Simulation summary

formula & case & theory & remark & shortest edge length of the pseudo-cubic unit cell [Å] & pseudocubic lattice parameter b$_{pc}$, with a$_{pc}$ ≤ b$_{pc}$ ≤ c$_{pc}$ [Å] & largest pseudocubic lattice parameter [Å] \\
\hline
aluminum-doped HfO$_{2}$, monoclinic P21/c polymorph, 6.25% cation-site substitution, 1.56% of O sites vacant as compensation & clamped to the polar phase's (111) plane at -2% biaxial strain, in its own lowest orientation, one quasi-random Hf30Al2O63 cell & r²SCAN & not checked against measurements; the monoclinic phase is strongly distorted & 5.016 & 5.149 & 5.327 \\
monoclinic (P21/c) ZrO2 with Ti on 6.25% of the cation sites & clamped to the polar phase's (111) plane at +2% biaxial strain, in its own lowest orientation, one quasi-random Zr30Ti2O64 cell & r2SCAN+rVV10 & not checked against measurements & 4.956 & 5.123 & 5.321 \\
antipolar orthorhombic (Pbca) Hf0.5Zr0.5O2 with Sb on 18.8% of the cation sites and compensating vacancies on 4.69% of the O sites & stress-free, one quasi-random Hf13Zr13Sb6O61 cell & r²SCAN & not checked against measurements; the antipolar phase is strongly distorted & 5.075 & 5.143 & 5.316 \\
antipolar orthorhombic (Pbca) HfO2 with W on 6.25% of the cation sites and compensating vacancies on 3.12% of the cation sites & stress-free, one quasi-random Hf29W2O64 cell & LDA & not checked against measurements & 4.931 & 4.991 & 5.165 \\
monoclinic (P21/c) ZrO2 with Si on 6.25% of the cation sites & clamped to the polar phase's (001) plane at -1% biaxial strain, in its own lowest orientation, one quasi-random Zr30Si2O64 cell & GGA-PBEsol & not checked against measurements; the monoclinic phase is strongly distorted & 4.988 & 5.237 & 5.394 \\
antipolar Pbca ZrO$_{2}$ with cation-site fractions of 12.5% Mo and 6.25% compensating vacancies & stress-free, one quasi-random Zr26Mo4O64 cell & LDA & not checked against measurements & 4.935 & 5.016 & 5.189 \\
tetragonal (P42/nmc) Hf0.5Zr0.5O2 with La on 12.5% of the cation sites, Ce on 6.25% of the cation sites and compensating vacancies on 3.12% of the O sites & stress-free, one quasi-random Hf13Zr13La4Ce2O62 cell & r2SCAN+rVV10 & not checked against measurements; the tetragonal cell is distorted, and is tetragonal only on average & 5.176 & 5.181 & 5.218 \\
non-polar orthorhombic (Pbcn) HfO2 with Lu on 12.5% of the cation sites and Nb on 12.5% of the cation sites & stress-free, one quasi-random Hf24Lu4Nb4O64 cell & LDA & not checked against measurements & 4.892 & 5.148 & 5.643 \\
tetragonal (P42/nmc) HfO2 with In on 6.25% of the cation sites and compensating vacancies on 1.56% of the O sites & stress-free, one quasi-random Hf30In2O63 cell & GGA-PBEsol & not checked against measurements; the tetragonal cell is distorted, and is tetragonal only on average & 5.056 & 5.080 & 5.174 \\
antipolar orthorhombic (Pbca) ZrO2 with Ge on 12.5% of the cation sites, with the dopants clustered on neighbouring sites & stress-free, Zr28Ge4O64 cell & LDA & not checked against measurements & 4.942 & 4.998 & 5.202 \\
polar orthorhombic (Pca21) Hf0.5Zr0.5O2 with Ca on 3.12% of the cation sites and compensating vacancies on 1.56% of the O sites & clamped to the polar phase's (111) plane at +3% biaxial strain, in its own lowest orientation, one quasi-random Zr16Hf15CaO63 cell & r2SCAN+rVV10 & not checked against measurements & 5.111 & 5.128 & 5.316 \\
magnesium-doped HfO$_{2}$, monoclinic P21/c polymorph, 3.12% cation-site substitution, 1.56% of O sites vacant as compensation & clamped to the polar phase's (001) plane at -1% biaxial strain, in its own lowest orientation, one quasi-random Hf31MgO63 cell & r²SCAN & not checked against measurements & 4.977 & 5.187 & 5.317 \\
monoclinic (P21/c) ZrO2 with Ge on 6.25% of the cation sites & clamped to the polar phase's (001) plane at +1% biaxial strain, in its own lowest orientation, one quasi-random Zr30Ge2O64 cell & r²SCAN & not checked against measurements & 5.104 & 5.163 & 5.372 \\
tetragonal Hf$_{0.5}$Zr$_{0.5}$O$_{2}$ (P42/nmc) whose cation sites are 6.25% Ga and 6.25% Sc and whose O sites are 3.12% vacant for charge compensation & stress-free, one quasi-random Hf14Zr14Ga2Sc2O62 cell & HSE & not checked against measurements & 5.068 & 5.086 & 5.088 \\
yttrium-doped Hf$_{0.5}$Zr$_{0.5}$O$_{2}$, monoclinic P21/c polymorph, 12.5% cation-site substitution, 3.12% of O sites vacant as compensation & clamped to the polar phase's (111) plane at +2% biaxial strain, in its own lowest orientation, one quasi-random Hf14Zr14Y4O62 cell & GGA-PBEsol & not checked against measurements & 5.007 & 5.140 & 5.333 \\
P42/nmc tetragonal modification of ZrO$_{2}$ & clamped to the polar phase's (011) plane at +1% biaxial strain, in its own lowest orientation & r2SCAN+rVV10 & not checked against measurements & 5.080 & 5.080 & 5.323 \\
HfO$_{2}$ in the polar orthorhombic Pca2_1 phase & clamped to the polar phase's (001) plane at +3% biaxial strain, in its own lowest orientation & GGA-PBEsol & not checked against measurements & 4.927 & 5.168 & 5.385 \\
t-Hf$_{0.5}$Zr$_{0.5}$O$_{2}$:Ba (P42/nmc) with 3.12% Ba on the cation sublattice and 1.56% charge-compensating V_O on the O sublattice & clamped to the polar phase's (001) plane at -1% biaxial strain, in its own lowest orientation, one quasi-random Zr16Hf15BaO63 cell & r²SCAN & not checked against measurements; the tetragonal cell is distorted, and is tetragonal only on average & 5.004 & 5.170 & 5.235 \\
antipolar Pbca-Hf$_{0.5}$Zr$_{0.5}$O$_{2}$ with 6.25% of the host cations replaced by titanium & clamped to the polar phase's (001) plane at +2% biaxial strain, in its own lowest orientation, one quasi-random Hf15Zr15Ti2O64 cell & GGA-PBEsol & not checked against measurements & 4.907 & 5.114 & 5.338 \\
P21/c monoclinic phase of HfO$_{2}$ with La dopants on 6.25% of cation sites and Ta co-dopants on 6.25% & stress-free, one quasi-random Hf28La2Ta2O64 cell & GGA-PBEsol & not checked against measurements & 5.132 & 5.206 & 5.297 \\
t-HfO$_{2}$:Y (P42/nmc) with 6.25% Y on the cation sublattice and 1.56% charge-compensating V_O on the O sublattice & clamped to the polar phase's (111) plane at +3% biaxial strain, in its own lowest orientation, one quasi-random Hf30Y2O63 cell & LDA & not checked against measurements; the tetragonal cell is distorted, and is tetragonal only on average & 5.069 & 5.079 & 5.165 \\
lanthanum-doped Hf$_{0.5}$Zr$_{0.5}$O$_{2}$, monoclinic P21/c polymorph, 6.25% cation-site substitution, 1.56% of O sites vacant as compensation & stress-free, one quasi-random Hf15Zr15La2O63 cell & LDA & not checked against measurements & 5.086 & 5.202 & 5.233 \\
Ti-doped m-HfO$_{2}$ (P21/c), 6.25 cat% Ti & clamped to the polar phase's (001) plane at +2% biaxial strain, in its own lowest orientation, one quasi-random Hf30Ti2O64 cell & r2SCAN+rVV10 & not checked against measurements & 5.098 & 5.098 & 5.326 \\
monoclinic (P21/c) HfO2 with Sr on 3.12% of the cation sites and compensating vacancies on 1.56% of the O sites & clamped to the polar phase's (001) plane at -3% biaxial strain, in its own lowest orientation, one quasi-random Hf31SrO63 cell & r²SCAN & not checked against measurements & 4.884 & 5.101 & 5.417 \\
P21/c monoclinic phase of HfO$_{2}$ with Al dopants on 6.25% of cation sites and P co-dopants on 6.25% & stress-free, one quasi-random Hf28Al2P2O64 cell & r²SCAN & not checked against measurements & 5.113 & 5.149 & 5.324 \\
tetragonal (P42/nmc) Hf0.5Zr0.5O2 & clamped to the polar phase's (101) plane at -3% biaxial strain, in its own lowest orientation, one quasi-random Hf16Zr16O64 cell & r²SCAN & not checked against measurements; the atoms moved further after the cell was relaxed, which leaves some stress & 4.899 & 5.122 & 5.257 \\
monoclinic (P21/c) ZrO2 with Sb on 12.5% of the cation sites and compensating vacancies on 3.12% of the O sites & stress-free, one quasi-random Zr28Sb4O62 cell & r²SCAN & not checked against measurements & 5.195 & 5.202 & 5.419 \\
orthorhombic antipolar HfO$_{2}$ (space group No. 61, Pbca) containing scandium on 12.5% and tantalum on 12.5% of its cation sites & stress-free, one quasi-random Hf24Sc4Ta4O64 cell & r²SCAN & not checked against measurements & 4.982 & 5.045 & 5.207 \\
polar o-HfO$_{2}$ with 6.25% of the cations replaced by Si & clamped to the polar phase's (001) plane at +1% biaxial strain, in its own lowest orientation, one quasi-random Hf30Si2O64 cell & r²SCAN & not checked against measurements & 4.979 & 5.047 & 5.351 \\
P21/c monoclinic phase of ZrO$_{2}$ with Sr dopants on 3.12% of cation sites and W co-dopants on 3.12% & stress-free, one quasi-random Zr30SrWO64 cell & LDA & not checked against measurements & 5.094 & 5.193 & 5.231 \\
aluminum-doped HfO$_{2}$, monoclinic P21/c polymorph, 18.8% cation-site substitution, 4.69% of O sites vacant as compensation & stress-free, one quasi-random Hf26Al6O61 cell & r²SCAN & not checked against measurements & 5.080 & 5.081 & 5.266 \\
Hf$_{0.5}$Zr$_{0.5}$O$_{2}$, tetragonal, S.G. P42/nmc, cation sites 6.25% Al and 3.12% W & stress-free, one quasi-random Zr15Hf14Al2WO64 cell & LDA & not checked against measurements; the tetragonal cell is distorted, and is tetragonal only on average & 5.005 & 5.010 & 5.149 \\